Calculated properties

Compound; System; Functional; Remark; 298 K reaction enthalpy [eV]
reaction Rh(C2H4)2(acac)(g) + 2 (CH3)3CNH2(g) → Rh(s) + 2 CH2CNH(g) + 2 CH2CO(g) + 9/2 C2H6(g); acac: acetylacetonate; ωB97M(2) with measured sublimation enthalpies; the same calculation in ωB97M-V missed its lab check; 4.17
decomposition reaction Ru(CO)5(g) → Ru(s) + 5CO(g); -; ωB97M-V with measured sublimation enthalpies; this method missed its lab check; 1.41
the reaction MoCp(CO)2(NO)(g) + 3 O2(g) → Mo(s) + 3 CO2(g) + HCN(g) + 3 CO(g) + 2 H2(g); -; ωB97M(2) with measured sublimation enthalpies; the same calculation in ωB97M-V missed its lab check; -11.46
reaction MoF6(g) + 7/2 SiH4(g) → MoSi2(s) + 3/2 SiF4(g) + 7 H2(g); -; ωB97M-V with measured sublimation enthalpies and rev-vdW-DF2's formation energy of the solid; this method missed its lab check; -10.39
the reaction Ir(EtCp)(chd)(g) + 13 NH3(g) → Ir(s) + 13 HCN(g) + 43/2 H2(g); chd: 1,3-cyclohexadiene; CCSD(T) with measured sublimation enthalpies; -; 22.05